Simulation summary

When the gas-phase dissociative electron attachment e⁻ + GaPhCl2 → GaCl2 + Ph⁻ is calculated with PBE0-D3(BJ)//ωB97X-D3(BJ) (remark: not checked against measurements), the 0 K thermochemical threshold energy is 2.63 eV.
We ran r2SCAN ΔSCF on an O atom (of a hydroxyl; neighbours In at 2.24 Å (which has 6 O), In at 2.25 Å (6 O), In at 2.46 Å (5 O); H at 0.972 Å; 0.97 Å from the defect) at an O vacancy holding two H (charge +2; as one H on metal and a hydroxyl; the missing O was bonded to 4 In; nearest metals In at 2.1 Å, In at 2.2 Å, In at 2.3 Å, In at 2.7 Å and In at 3.6 Å) in amorphous In-Ga-Zn-O (In:Ga:Zn = 4:1:1) (remark: a learned potential made the glass; includes a lasting rearrangement of the glass; without the cell's charged background, about 0.2 eV higher per unit of positive charge) and found that its O 1s chemical shift in binding energy, referenced to the average of all O sites in the defect-free film is 1.79 eV.
We ran r²SCAN on H interstitial in low-density amorphous InGaZnO4 (5.24 g/cm³) (averaged over sites) (remark: a learned potential made the glass; not checked against measurements; the RPA puts such levels lower in energy) and found that its charge transition level ε(+1/-1) below the CBM with the -1 state restricted to the hydride is -0.92 eV.
When the reaction GaCl(g) → GaCl* (adsorption of a growth species) on clean AlN(000-1)-(2×2) with Al adatoms (1.00 nm² surface cell) is calculated with r2SCAN+rVV10 (remark: not checked against measurements; a bond of the slab itself opens), the adsorption energy (negative values indicate binding) is -1.55 eV.
When interstitial O in a stack of amorphous HfO2 between TaN(001) electrodes with 4.8 more O per nm² (2.2 Å from the electrode's outer plane at interface 1, 8.0×10¹³ per cm²) is calculated with HSE06 (remark: one site in one model), the number of electrons donated to the metal gate by the defect, Bader partitioning is -1.10 and the net atomic charge of O from Bader analysis is -1.28 e.
When the gas-phase dissociative ionization e⁻ + Si(iPr)F3 → Si(iPr)F2 + F⁺ + 2 e⁻ is calculated with CCSD(T)//ωB97X-D3(BJ) (remark: not checked against measurements), the 0 K thermochemical threshold energy is 24.40 eV.
When the formation of atomic Cu and SiH3Cl from CuCl and SiH3 by gas-phase abstraction is calculated with PW6B95-D3(BJ)//ωB97X-D3(BJ) (remark: the same calculation in ωB97M-V missed its lab check on transition metals' reaction enthalpies), the enthalpy change from reactants to products at 298 K is -99.1 kJ/mol.
We ran rev-vdW-DF2 on r2SCAN+rVV10 geometries on single Au atom on unsupported 1H-phase MoSe2 monolayer with one Mo atom removed (remark: the same calculation in r2SCAN+rVV10 missed its lab check) and found that its E_b at the lowest-energy site, relative to the free atom (positive = bound) is 3.69 eV, its saddle-point energy for passing through, measured from the free-atom limit is -3.68 eV, its most favourable site energy, adatom on the perfect sheet taken as zero is -2.75 eV and its energy relative to an adatom on the pristine sheet at the transition state for passing through is -2.74 eV.
When bilayer WS2 (0° twist, halfway between AbA BcB and AbA CaC) (1 GPa pressure applied perpendicular to the layers, first letter is the lowest site, anion sites in capitals) is calculated with rev-vdW-DF2 (remark: not checked against measurements; sensitive to the choice of valence shells), the H − H(AbA BcB) is 21.31 meV per unit cell and the vertical distance between the nearest atomic planes of adjacent layers is 3.048 angstrom.
When the gas-phase electron-impact dissociative ionization e + CHF2CF2CHF2 → CHF2CF2⁺ + CHF2 + 2e (parent molecule: 1,1,2,2,3,3-hexafluoropropane) is calculated with PBE0-D3(BJ)//ωB97X-D3(BJ), the 0 K thermochemical threshold energy is 12.65 eV.
When the reaction [C4H9O3P]H* + HfCl4 → [C4H9O3P]HfCl3* + HCl at a full inhibitor layer of butylphosphonic acid (bound by BuPO3H2 + OH* → PC4H10O3* + H2O; 3.4 per nm²), less one molecule per cell, on a-SiO2 with an OH site density of 4.1 sites/nm² (1.45 nm² supercell) is calculated with optB88-vdW//r2SCAN+rVV10 (remark: not checked against measurements; one patch of a glass that a learned potential made; the separated products may be too high; the slab has a lower form), the E(separated products) − E(separated reactants) is -1.22 eV.
When the gas-phase reaction Si(NMe2)3(SMe) → Si(NMe2)3 + SMe is calculated with a collision-limit estimate on ωB97M(2)//PBE0-D3(BJ) (remark: not checked against measurements), the maximum possible log10 k∞ at 200 °C, k∞ in s⁻¹ is -22.5, the maximum possible log10 k∞ at 300 °C, k∞ in s⁻¹ is -15.2 and the maximum possible log10 k∞ at 400 °C, k∞ in s⁻¹ is -10.1.
When Ru(acac)2(CO)2 adsorbed on Ru(10-15) (acac: acetylacetonate) is calculated with r2SCAN+rVV10//rev-vdW-DF2 (remark: the same calculation in rev-vdW-DF2 missed its lab check; some starts fell apart, so it may be short-lived), the E_ad (negative = bound) is -4.19 eV and the formation energy referenced to solid Ru and gas-phase CH4, H2O and H2 is 12.01 eV.
When an unsupported 5-cation-layer Hf0.5Zr0.5O2 (010) slab cleaved from the centrosymmetric orthorhombic Pbcn phase (bare slab with cations ordered in alternating Hf and Zr planes, Miller indices for a 4.9 × 5.7 × 5.2 Å cell) is calculated with r2SCAN+rVV10 (remark: not checked against measurements), the mean cation–O bond length for 2-coordinate O on the higher-vacuum-level side is 2.02 angstrom, the mean atoms-in-molecules (AIM) charge per O atom bonded to 2 cations at the face whose vacuum level lies higher is -1.28 e, the mean cation–O bond length for 3-coordinate O on the higher-vacuum-level side is 2.09 angstrom and the mean atoms-in-molecules (AIM) charge per O atom bonded to 3 cations at the face whose vacuum level lies higher is -1.32 e.
When the prereaction complex for the ligand exchange PtF6(g) + AlH3(g) → PtHF5(g) + AlH2F(g) (on the triplet surface) is calculated with r2SCAN-D4//ωB97X-D3(BJ) (remark: not checked against measurements; strong spin-orbit coupling is left out), the H(298 K) − ΣH(free reactants, 298 K) is -296.8 kJ/mol.
When the reaction AlH2(N(CH3)3)* → AlH(N(CH3)3)* + H* on Mo(110) is calculated with harmonic transition-state theory on optB88-vdW//rev-vdW-DF2 (remark: the same calculation in rev-vdW-DF2 missed its lab check on barriers; no saddle, as the path falls straight to the products; further bonds break past the saddle), the log₁₀ of the forward rate constant k_f (s⁻¹) at 200 °C is 12.3, the log₁₀ of the forward rate constant k_f (s⁻¹) at 300 °C is 12.4, the log₁₀ of the forward rate constant k_f (s⁻¹) at 400 °C is 12.4 and the log10 of the reverse rate constant in s⁻¹ at 300 °C, per site at unit coverages is 11.0.